DFT results

low-density amorphous structure of InGaZnO₄ at 5.24 grams per cubic centimetre, O atom (bonded to 1 In, 1 Ga and 1 Zn at 1.83 to 2.05 Å) (the higher in coupling of 2 such), defect-free, quenched sample 7
functional: r²SCAN with semicore states
remark: such values missed their lab check; a learned potential made the glass
quadrupole coupling C_Q of ¹⁷O: 4.78 MHz